Crystal, Space group, Method, Density of states within about 0.2 eV of the Fermi level [states/eV per atom]
Y2ZnGe3, P-6m2, LDA, 0.291
rock-salt ScP, -, TASK, 0.078
TaNb2CN2, Cm, HSE06, 0.383
Hf2TaS2Se4, P3m1, MS1, 0.285